Computed values

* Cu3O5Sr2 (Cmmm, no. 65), +1% biaxial strain in the (010) plane: r²SCAN V/N 13.3 Å³ per atom
* AgCo7 (P-6m2, no. 187): PBEsol V/N 11.1 Å³ per atom
* ZrW2AlC2 (P63/mmc): r²SCAN V/N 13.1 Å³ per atom
* FeIn5Ru4 (P4/mmm, no. 123), at 10 GPa: PBEsol V/N 15.2 Å³ per atom